formula & space group & system & functional & remark & result \\
\hline
TaMo4 (0001) surface & R-3m & 4.6-Å-thick slab & PBEsol & - & near-Fermi-level density of states (DOS, window half-width ≈ 0.2 eV) 1.171 states/eV per atom \\
BiSb3Te6 & - & Sb_Te× (site 3 of 6) in a sheet, 20 atoms per supercell & BLYP & doubtful & cell spin magnetic moment 0.295 Bohr magnetons; highest spin magnetic moment among all atomic sites 0.031 Bohr magnetons \\
corundum-type Rh2O3 (0001) surface & - & 9.4-Å-thick slab & HSE06 & - & ionization energy 6.1 eV \\
Ca4HfSn3O12 & P-1 & - & SevenNet-l3i5+D3(BJ) (machine-learned potential) & - & ΔHf -2.7 eV per atom \\